When a rearranged form of amorphous HfO2 with F, after replacing 0.8 O per nm² by 2 F each (1.20 nm² cell) is calculated with r²SCAN+rVV10 (remark: one patch of a glass that a learned potential made), the total number of ruptured back bonds in the cell is 0.0.